Sr2AuAg3Al4 (space group C222), Sn substituting for Al (site 2 of 3), 1 in 12
functional: HSE
near-Fermi-level density of states (DOS, window half-width ≈ 0.4 eV): 0.374 states/eV per atom

MgLaIrGe2 (space group I-4m2), (100) surface, 6.2 Å film
functional: SevenNet-0 (machine-learned potential)
surface energy γ: 0.88 J/m²